{"formula": "Cl_ad on the Si-terminated NbSi2(10-12) slab already bearing 7.8 CH3O adsorbates per nm²", "case": "1.53 nm² cell", "xc": "rev-vdW-DF2", "remark": "the surface itself rearranges; the layer rearranges into a higher form than its reference, and a lower one may exist", "nearest surface Nb distance from adsorbate Cl [angstrom]": 2.68}